Simulation summary

O_i near the SiO2/Al0.25Ga0.75N interface, both polar faces of Al0.25Ga0.75N, 0.4 Å into the amorphous SiO2 from interface 2, the N face, (000-1), of Al0.25Ga0.75N against SiO2, bonded to 1 N + 1 Si at charge +1, bonded to 1 Al + 1 Ga + 1 Si at charge -2 by DFT-HSE06 (remark: one site in one model; shallow levels aren't counted; includes a wider rearrangement of the stack) -> q(EF = E_VBM), Al0.25Ga0.75N 1 e, q(EF = E_CBM), Al0.25Ga0.75N -2 e
Al vacancy near the interface of Si3N4 on polar Al0.25Ga0.75N surfaces, d = 5.8 Å from interface 1 on the Al0.25Ga0.75N side, metal-polar Al0.25Ga0.75N (0001) contacting Si3N4, 4×N coordination by TASK (remark: one site in one model; shallow levels aren't counted; the defect moves or rebonds away from this site; a broken-symmetry spin state) -> q(EF = E_VBM), Al0.25Ga0.75N 3 e, q(EF = E_CBM), Al0.25Ga0.75N -3 e